Computed values

An O atom (bonded to 2 In and 1 Ga at 1.86 to 2.17 Å) in amorphous indium gallium oxide with an atomic In:Ga ratio of 2:1 (defect-free, melt-quenched sample 6) was studied in r²SCAN with semicore states (remark: such values missed their lab check; a learned potential made the glass), where its C_Q(¹⁷O) equals 4.58 MHz. An O atom (bonded to 3 In and 1 Zn; 2.79 Å from the defect) at an O vacancy (charge 0; the missing O was bonded to 4 In; nearest metals In at 2.0 Å, In at 2.1 Å, In at 2.2 Å, In at 2.6 Å and Ga at 3.5 Å) in non-crystalline In–Ga–Zn oxide with [In]:[Ga]:[Zn] = 3:1:2 was studied in r2SCAN (remark: such values missed their lab check; a learned potential made the glass; includes a lasting rearrangement of the glass), where its C_Q(¹⁷O) equals 3.11 MHz and its asymmetry parameter η of the electric field gradient tensor equals 0.88. An O atom (bonded to 2 Ga and 1 Zn; 2.92 Å from the defect) at interstitial H (charge -1; as H on metal; nearest metals Zn at 1.6 Å, Zn at 1.8 Å, In at 2.6 Å, Ga at 3.1 Å and Ga at 3.4 Å) in non-crystalline In–Ga–Zn oxide with [In]:[Ga]:[Zn] = 2:3:1 was studied in LAK on r²SCAN geometries (remark: such values missed their lab check; a learned potential made the glass; usually not the lowest form at this charge; includes a lasting rearrangement of the glass), where its C_Q(¹⁷O) equals 3.43 MHz. Within LAK on r²SCAN geometries, an O atom (bonded to 3 In and 1 Zn; 1.92 Å from the defect) at an O vacancy (charge +2; the missing O was bonded to 4 In; nearest metals In at 1.8 Å, In at 2.4 Å, In at 2.9 Å, In at 3.0 Å and Zn at 3.2 Å) in amorphous indium zinc oxide with an atomic In:Zn ratio of 5:1 (remark: such values missed their lab check; a learned potential made the glass) is found to have a C_Q(¹⁷O) of 3.03 MHz. Within LAK on r²SCAN geometries, an O atom (bonded to 4 Ga; 2.75 Å from the defect) at an O vacancy holding one H (charge +1; as H on metal; the missing O was bonded to 1 In and 2 Ga; nearest metals Ga at 1.6 Å, In at 2.3 Å, Ga at 2.7 Å, Ga at 2.9 Å and Ga at 3.2 Å) in amorphous indium gallium oxide with an atomic In:Ga ratio of 1:5 (remark: such values missed their lab check; a learned potential made the glass; includes a lasting rearrangement of the glass) is found to have a C_Q(¹⁷O) of -3.07 MHz. Within LAK on r²SCAN geometries, an O atom (bonded to 1 Ga and 3 Zn; 2.73 Å from the defect) (the higher in coupling of 2 such) at an O vacancy (charge +2; the missing O was bonded to 2 Ga and 2 Zn; nearest metals Ga at 1.8 Å, Ga at 2.0 Å, Zn at 2.1 Å, Zn at 2.6 Å and Zn at 3.4 Å) in amorphous Ga-Zn oxide (Ga:Zn = 1:1) (remark: such values missed their lab check; a learned potential made the glass) is found to have a C_Q(¹⁷O) of -2.39 MHz. An O atom (bonded to 2 Ga and 2 Zn; 3.58 Å from the defect) at an O vacancy holding one H (charge -1; as H on metal; the missing O was bonded to 2 Ga and 1 Zn; nearest metals Ga at 1.4 Å, Ga at 2.1 Å, Zn at 2.6 Å, Ga at 2.9 Å and Ga at 3.1 Å) in non-crystalline In–Ga–Zn oxide with [In]:[Ga]:[Zn] = 1:2:1 was studied in r2SCAN (remark: such values missed their lab check; a learned potential made the glass; it may ionize in a larger cell; metals trap two of the electrons, and in HSE06 such forms are almost never as stable as charge +1), where its C_Q(¹⁷O) equals -3.22 MHz and its asymmetry parameter η of the electric field gradient tensor equals 0.57. Within r2SCAN, an O atom (bonded to 3 In and 1 Ga; 3.60 Å from the defect) at interstitial H (charge -1; as H on metal; nearest metals Ga at 1.6 Å, Ga at 2.9 Å, In at 3.0 Å, Zn at 3.5 Å and Ga at 3.5 Å) in non-crystalline In–Ga–Zn oxide with [In]:[Ga]:[Zn] = 3:2:1 (remark: such values missed their lab check; a learned potential made the glass; usually not the lowest form at this charge) is found to have a C_Q(¹⁷O) of -1.42 MHz and an asymmetry parameter η of the electric field gradient tensor of 0.86. Within r2SCAN, an O atom (bonded to 1 In and 2 Zn; 3.16 Å from the defect) at an O vacancy holding one H (charge +1; as H on metal; the missing O was bonded to 3 In and 1 Zn; nearest metals In at 2.0 Å, Zn at 2.2 Å, In at 2.2 Å, In at 2.7 Å and Zn at 3.3 Å) in amorphous indium zinc oxide with an atomic In:Zn ratio of 2:1 (remark: such values missed their lab check; a learned potential made the glass) is found to have a C_Q(¹⁷O) of -2.00 MHz and an asymmetry parameter η of the electric field gradient tensor of 0.53. Within HSE06 on r²SCAN geometries, an O atom (of a hydroxyl; neighbours Ga at 2.08 Å (which has 6 O), In at 2.11 Å (5 O), In at 2.46 Å (5 O); H at 0.969 Å; 0.97 Å from the defect) at interstitial H (charge -1; as a hydroxyl; nearest metals In at 2.4 Å, Ga at 2.5 Å, Ga at 2.7 Å, In at 2.8 Å and In at 2.8 Å) in non-crystalline In–Ga–Zn oxide with [In]:[Ga]:[Zn] = 1:4:1 (remark: such values missed their lab check; a learned potential made the glass; metals trap two of the electrons, and in HSE06 such forms are almost never as stable as charge +1; includes a lasting rearrangement of the glass) is found to have a C_Q(¹⁷O) of -6.72 MHz and an asymmetry parameter η of the electric field gradient tensor of 0.67. An O atom (bonded to 3 Ga; 3.48 Å from the defect) at an O vacancy (charge 0; the missing O was bonded to 3 Ga; nearest metals Ga at 1.4 Å, Ga at 1.9 Å, Ga at 2.7 Å, Zn at 3.2 Å and Ga at 3.5 Å) in amorphous Ga-Zn oxide (Ga:Zn = 2:1) was studied in LAK on r²SCAN geometries (remark: such values missed their lab check; a learned potential made the glass; the sign means little, as η is near 1), where its C_Q(¹⁷O) equals 4.80 MHz. An O atom (bonded to 3 Ga at 1.84 to 1.97 Å) (the higher in coupling of 2 such) in amorphous Ga2O3 (defect-free, quenched sample 7) was studied in r²SCAN with semicore states (remark: such values missed their lab check; a learned potential made the glass), where its C_Q(¹⁷O) equals 5.73 MHz. An O atom (bonded to 2 Ga and 1 Zn; 1.60 Å from the defect) at interstitial H (charge +1; as a hydroxyl; nearest metals Ga at 2.4 Å, Ga at 2.5 Å, Ga at 2.5 Å, Zn at 3.0 Å and Ga at 3.1 Å) in amorphous Ga-Zn oxide (Ga:Zn = 5:1) was studied in r2SCAN (remark: such values missed their lab check; a learned potential made the glass), where its C_Q(¹⁷O) equals 2.54 MHz and its asymmetry parameter η of the electric field gradient tensor equals 0.61. Within LAK on r²SCAN geometries, an O atom (bonded to 3 In and 1 Ga at 2.04 to 2.36 Å) in amorphous InGaZnO4 (cooled at 3 K/ps) (defect-free, quenched sample 6) (remark: such values missed their lab check; a learned potential made the glass) is found to have a C_Q(¹⁷O) of 1.25 MHz. Within LAK on r²SCAN geometries, an O atom (bonded to 4 Zn at 1.96 to 2.13 Å) in amorphous gallium zinc oxide with an atomic Ga:Zn ratio of 1:5 (defect-free, melt-quenched sample 4) (remark: such values missed their lab check; a learned potential made the glass) is found to have a C_Q(¹⁷O) of 2.01 MHz. Within HSE06 on r²SCAN geometries, an O atom (bonded to 3 In and 1 Zn; 3.98 Å from the defect) at an O vacancy (charge +2; the missing O was bonded to 1 In and 2 Zn; nearest metals Zn at 2.0 Å, In at 2.1 Å, Zn at 2.4 Å, Zn at 3.4 Å and Zn at 3.4 Å) in amorphous In-Zn oxide (In:Zn = 1:1) (remark: such values missed their lab check; a learned potential made the glass; includes a lasting rearrangement of the glass) is found to have a C_Q(¹⁷O) of -1.34 MHz.